Simulation summary

Task: estimate the CCSD(T)//PBE0-D3(BJ) result for the gas-phase reaction SnCp2 + H2O → SnCp(OH) + CpH (remark: not checked against measurements; the barrier from the reactants' complex may be much higher).
Answer: Δ‡H (one step, 298 K, from separated reactants) 55.6 kJ/mol

Q: What does rev-vdW-DF2//r²SCAN+rVV10 give for the reaction O-H* + MoCp2H2 → O-MoH2(C5H5)* + CpH (MoCp2H2 = bis(cyclopentadienyl)dihydridomolybdenum) at a full inhibitor layer of bis(dimethylamino)dimethylsilane (bound by SiMe2(NMe2)2 + H* → SiC4H12N* + C2H7N; 1.8 per nm²) on amorphous Al$_{2}$O$_{3}$ surface bearing 7.2 OH groups per nm² (1.11 nm² periodic slab model) (remark: not checked against measurements; one patch of a glass that a learned potential made; the slab has a lower form)?
A: The saddle-point energy relative to the isolated reactants is 2.09 eV, the E$_{TS}$ − E$_{IS}$, with the adsorbed state as initial state (IS) is 2.64 eV, the change in transition-state energy on inhibition, inhibited minus uninhibited, most favourable site on each surface is 1.45 eV, the energy change of reaction from isolated reactants to adsorbed products is 1.23 eV and the ΔE$_{rxn}$ (separated reactants → separated products) is 1.38 eV.